Computed values

| crystal | system | functional | remark | quadrupole coupling C_Q of ¹¹⁵In [MHz] | field-gradient asymmetry η |
|---|---|---|---|---|---|
| low-density a-InGaZnO₄ (ρ = 5.53 g/cm³) | In atom (with a share of the trapped electrons; neighbours O at 2.07, 2.28, 2.29 and 2.37 Å; nearest metal Zn at 2.73 Å; 2.83 Å from the defect) at interstitial H (charge -1; as a hydroxyl; nearest metals Zn at 2.4 Å, Ga at 2.4 Å, Ga at 2.5 Å, Ga at 2.6 Å and In at 2.7 Å) | DFT-r2SCAN | such values missed their lab check, which had only other elements; a learned potential made the glass; metals trap two of the electrons, and in HSE06 such forms are almost never as stable as charge +1; includes a lasting rearrangement of the glass | -341 | 0.23 |